Computed values

## Cu5Sn (F-43m), Cd substituting for Sn, 1 in 4
r²SCAN results
density of states within about 0.4 eV of the Fermi level: 0.363 states/eV per atom

## Si2Se, neutral point defect Se(Si) (next to 2 Se and 2 Si) in a sheet, Se-rich environment, 24 atoms per supercell
r²SCAN results
defect formation energy: 1.8 eV

## ordered Sn0.125Ge0.125Si0.75 (Pmm2, No. 25), neutral point defect V(Si) (site 3 of 6), 32 atoms per supercell
HSE results
calculated gap between filled and empty levels: 0.000 eV

## Ga7P2As5 (I-4m2, No. 119), point defect Sb(As) (site 3 of 3), 1 in every 10 substituted
GGA-PBEsol results
substitution energy: 0.7 eV

## YNiZn4 (P-6m2), Li substituting for Zn (6-fold site), 1 in 24
PET-OMAD-S (machine-learned potential) results
substitution energy: 0.2 eV

## Ga2AgAu7Sb2 (I4/mmm, No. 139)
HISS results
density of states within about 0.4 eV of the Fermi level: 0.320 states/eV per atom

## MoNi2, (001) film, about 11 Å thick, with Pt for the outermost Ni
DFT-LDA results
work function: 5.0 eV

## BiCu3Se4 (I-42m, No. 121), point defect Sn(Bi), 1 in every 4 substituted
r²SCAN results
lattice constant a: 5.699 Å
lattice constant c: 11.38 Å
mean distance from the doped site to its 4 nearest neighbours: 2.597 Å
change in volume per atom: -1.130 %

## In5Te2SeS2 (R-3m), (11-20) surface, 4.1 Å film
r2SCAN+SOC results
remark: doubtful: it includes the strain energy of another functional's geometry
surface energy: 0.1 J/m2

## Ag3Ca4Ge (R-3m, No. 166)
r2SCAN+SOC results
density of states within about 0.4 eV of the Fermi level: 0.420 states/eV per atom

## ordered MoSe1.5Te0.5 (C2/m, No. 12)
rVV10 results
volume: 23 Å³/atom

## V2Mo13 (P-1), (010) surface, 12.7 Å film
r²SCAN results
mean distance to the nearest neighbour: 2.595 Å
distance between the film's outermost nuclei: 11.14 Å
shortest distance between two atoms: 2.498 Å

## corundum-type V2O3 (R-3c), (10-11) surface, 6.0 Å film
HSE12 results
largest spin moment on one atom: 1.692 μB

## In2Al2Mo2Sc (Imm2, No. 44)
r²SCAN results
bulk modulus: 132 GPa

## Ca2AgAl7 (P4mm), neutral Ag vacancy, 40-atom cell
HSE results
density of states within about 0.4 eV of the Fermi level: 0.219 states/eV per atom

## PtVSe3Te (Pm, No. 6), 2D sheet, layer number N = 1
optB86b-vdW results
remark: doubtful
work function: 5.1 eV

## Pt6PdSn (P4/mmm), neutral Sn-on-Pt antisite (next to 4 Pd and 8 Pt), 32-atom cell, from the pure elements
HSE results
remark: doubtful: it includes the strain energy of another functional's geometry
defect formation energy: -1.9 eV

## LaB2C (R-3m)
HSE results
remark: doubtful: it includes the strain energy of another functional's geometry
energy of formation: -0.5 eV/atom

## AuRhHf4 (P4/mmm, No. 123), neutral point defect Hf(Rh), 24 atoms per supercell
HSE results
density of states within about 0.4 eV of the Fermi level: 0.628 states/eV per atom

## (001) In6TiSc5 surface (Immm, No. 71), 19.9 Å thick
r²SCAN results
remark: doubtful
spin polarisation near the Fermi level: 30.74 %

## hcp aluminium (P6_3/mmc, No. 194), point defect Hg(Al), 1 in every 48 substituted
HSE results
substitution energy: 0.7 eV

## K2Pd3Te4 (Fmmm)
HSE results
calculated band gap: 0.7 eV

## GaZn2PN4 (Pmn2_1, No. 31)
PET-OMAD-S+D3(BJ) (machine-learned potential) results
bulk modulus: 195 GPa

## In2Ga6N7Sb (Pm), neutral Ga-on-In antisite (2-fold site), 32-atom cell
GGA-PBEsol results
mean outward shift of the defect site's first shell of neighbours: -0.090 Å
largest shift of a host atom: 0.130 Å

## Mo5Nb7 (Cmmm, No. 65), point defect Ti(Mo) (next to 4 Mo and 4 Nb), 1 in every 10 substituted
HSE results
density of states within about 0.4 eV of the Fermi level: 0.776 states/eV per atom

## Sc4ZrNi5 (P4/mmm)
WC results
remark: doubtful: it includes the strain energy of another functional's geometry
energy of formation: -0.5 eV/atom

## (10-10) CuPd2Pt3 surface (P-3m1, No. 164), 4.7 Å thick
DFT-LDA results
work function: 5.8 eV

## L12 Ni3Sn (Pm-3m), Ga substituting for Ni, 1 in 24
HSE results
density of states within about 0.4 eV of the Fermi level: 0.302 states/eV per atom

## ordered Ga0.6Al0.4As0.6Sb0.4 (Cm, No. 8)
GGA-PBEsol results
remark: without LO-TO splitting
top optical phonon: 340 cm-1

## sodalite-type Al6Cd4O12S, neutral point defect Cd(Al), 46 atoms per supercell
HISS results
calculated widest gap near the Fermi level: 3.495 eV
net spin moment of the cell: 1 μB
largest spin moment on one atom: 0.187 μB

## (100) MnMg4STe4 surface (I-4, No. 82), 14.7 Å thick
HISS results
largest spin moment on one atom: 4.593 μB

## (100) RhZnLaGe2 surface (I-4m2, No. 119), 6.2 Å thick
PET-OMat-S (machine-learned potential) results
surface energy: 1.1 J/m2